Computed values

surface reaction HCOOH(ads) → CHOH(ads) + O(ads) on Cp-covered Ru(0001) (1.9 Cp nm⁻²), in-plane cell area 1.59 nm² | RPBE//rev-vdW-DF2 (remark: the clean surface's cell may differ in width) | difference in gas-referenced transition-state energy between the covered and clean surfaces (covered − clean): 0.34 eV
reaction Ir(C2H4)2(acac)* → Ir(C2H4)2* + acac* on Ir(111) precovered with 5.0 C2H5 per nm², 1.61 nm² cell, acac: acetylacetonate | rev-vdW-DF2 (remark: this method missed its lab check on clean surfaces' barriers; the barrier may be too high, as the path starts above the reactants' lowest state; DFT didn't follow the whole path; it binds differently on the clean surface) | difference in gas-referenced transition-state energy between the covered and clean surfaces (covered − clean): 4.08 eV
the reaction SiH3CH3* → SiH2CH3* + H* on Co/Si-terminated CoSi(100) precovered with 0.6 iPr-dad per nm², 1.56 nm² cell, iPr-dad: 1,4-diisopropyl-1,4-diazabutadiene | RPBE//rev-vdW-DF2 (remark: the clean surface's value is doubtful; the clean surface's cell may differ in width) | difference in gas-referenced transition-state energy between the covered and clean surfaces (covered − clean): 0.15 eV
reaction IrCl(CO)3* → IrCl(CO)2* + CO* on Si-terminated IrSi(011) (axes b < a < c) precovered with 7.6 CH3 per nm², in-plane cell area 1.57 nm² | r²SCAN+rVV10//rev-vdW-DF2 (remark: the same calculation in rev-vdW-DF2 missed its lab check on clean surfaces' barriers; the layer rearranges into a higher form than its reference, and a lower one may exist; it binds differently on the clean surface) | difference in gas-referenced transition-state energy between the covered and clean surfaces (covered − clean): 3.32 eV
H loss from SiH$_3$N(CH$_3$)$_2$* to give SiH$_2$N(CH$_3$)$_2$* and H* on the Si-terminated (110) facet of Mo$_3$Si already carrying 8.9 Cl adatoms per nm², in-plane cell area 1.35 nm² | r²SCAN+rVV10//rev-vdW-DF2 (remark: the same calculation in rev-vdW-DF2 missed its lab check on clean surfaces' barriers; the layer rearranges into a higher form than its reference, and a lower one may exist; it binds differently on the clean surface) | difference in gas-referenced transition-state energy between the covered and clean surfaces (covered − clean): 3.47 eV
reaction Rh(acac)(cod)* + O* → Rh(cyclo[CH2CH2CHCHCH2CHCHCH])(acac)* + OH* on Rh(211) precovered with 7.9 O per nm², 1.78 nm² cell, acac: acetylacetonate, cod: 1,5-cyclooctadiene | rev-vdW-DF2 (remark: this method missed its lab check on clean surfaces' barriers; the layer rearranges into a higher form than its reference, and a lower one may exist; the clean surface was searched harder than the layer; it binds differently on the clean surface; the clean surface's cell may differ in width) | difference in gas-referenced transition-state energy between the covered and clean surfaces (covered − clean): 2.94 eV
reaction HCl* → Cl* + H* on Si-terminated NiSi$_2$(111) precovered with 15.6 Ni per nm², in-plane cell area 1.15 nm² | r²SCAN+rVV10//rev-vdW-DF2 (remark: the same calculation in rev-vdW-DF2 missed its lab check on clean surfaces' barriers; it binds differently on the clean surface) | difference in gas-referenced transition-state energy between the covered and clean surfaces (covered − clean): -0.49 eV
MoCl$_5$* → MoCl$_4$* + Cl* on Mo(321) precovered with 7.2 CH$_3$/nm², in-plane cell area 1.11 nm² | optB88-vdW//rev-vdW-DF2 (remark: the same calculation in rev-vdW-DF2 missed its lab check on clean surfaces' barriers; the layer rearranges into a higher form than its reference, and a lower one may exist; the search may have missed a lower arrangement of the layer; the clean surface's value is doubtful) | difference in gas-referenced transition-state energy between the covered and clean surfaces (covered − clean): 4.61 eV
reaction Al(N(CH3)2)3* → Al(N(CH3)2)2* + N(CH3)2* on Al/Ni-terminated NiAl(110) precovered with 3.0 (EtCp) per nm², in-plane cell area 1.64 nm² | rev-vdW-DF2 (remark: this method missed its lab check on clean surfaces' barriers; the layer rearranges into a higher form than its reference, and a lower one may exist; it binds differently on the clean surface) | difference in gas-referenced transition-state energy between the covered and clean surfaces (covered − clean): 3.08 eV
reaction AlH(CH3)2* → Al(CH3)2* + H* on Al-terminated θ-CuAl2(001) precovered with 2.2 hfac per nm², 1.83 nm² cell, hfac: hexafluoroacetylacetonate | RPBE//rev-vdW-DF2 (remark: the layer has a lower arrangement that the search missed; counts from the reactant's rearranged layer; the search may have missed a lower arrangement of the layer; the clean surface's cell may differ in width) | difference in gas-referenced transition-state energy between the covered and clean surfaces (covered − clean): 0.83 eV
reaction Ru(acac)2(CO)2* → Ru(acac)2(CO)* + CO* on Al-terminated RuAl(100) precovered with 1.9 CH3CH(CH2)CH3 per nm², 1.61 nm² cell, acac: acetylacetonate | RPBE//rev-vdW-DF2 (remark: it binds differently on the clean surface) | difference in gas-referenced transition-state energy between the covered and clean surfaces (covered − clean): 0.15 eV
dissociation of adsorbed Si$_2$H$_6$ into 2 adsorbed SiH$_3$ on the Si-terminated NbSi$_2$(10-12) surface precovered with 13.7 Si per nm², in-plane cell area 1.53 nm² | r²SCAN+rVV10//rev-vdW-DF2 (remark: the same calculation in rev-vdW-DF2 missed its lab check on clean surfaces' barriers; the layer has a lower arrangement that the search missed; it binds differently on the clean surface; the clean surface's value is doubtful) | difference in gas-referenced transition-state energy between the covered and clean surfaces (covered − clean): 1.27 eV
surface step Mo(C$_6$H$_6$)$_2$* → Mo(C$_6$H$_6$)* + C$_6$H$_6$* on Si-terminated tetragonal MoSi$_2$(112) with a preadsorbed Cl coverage of 6.1 nm⁻², in-plane cell area 1.65 nm² | optB88-vdW//rev-vdW-DF2 (remark: the same calculation in rev-vdW-DF2 missed its lab check on clean surfaces' barriers; the barrier may be too high, as the path starts above the reactants' lowest state; the surface itself rearranges; the layer rearranges into a higher form than its reference, and a lower one may exist; the search may have missed a lower arrangement of the layer; may include a further rebuilding of the surface; the clean surface's value is doubtful; only an estimate, as no saddle converged) | difference in gas-referenced transition-state energy between the covered and clean surfaces (covered − clean): 0.08 eV
reaction Ti(N(CH3)2)4* → Ti(CH3NCH2)(N(CH3)2)3* + H* on Si-terminated C54-TiSi2(111) precovered with 3.9 N(CH3)2 per nm², in-plane cell area 1.82 nm² | RPBE//rev-vdW-DF2 (remark: the search may have missed a lower arrangement of the layer; it binds differently on the clean surface) | difference in gas-referenced transition-state energy between the covered and clean surfaces (covered − clean): 0.42 eV